PrPd2In in Fm-3m; r²SCAN (remark: doubtful: the run may have ended in a false, metastable or unconverged electronic or spin state); E_form -0.6 eV per atom
BeSiSb2 in Aem2; GGA-PBEsol; ΔE vs. I-42d order 24.55 meV/atom